Calculated properties

We ran DFT (PBE) on Mo1 Si6 W2 in C222, no. 21 (-1% biaxial strain parallel to (001)) and found that its longest Si–neighbour distance in the first coordination sphere is 2.669 Å and its strain perpendicular to the (001) plane is 0.675 %.
When Be1 F4 Ge1 in Pnma, no. 62 is calculated with DFT-LDA (remark: doubtful: it includes the strain energy of another functional's geometry), the enthalpy of formation is -2.78 eV/atom.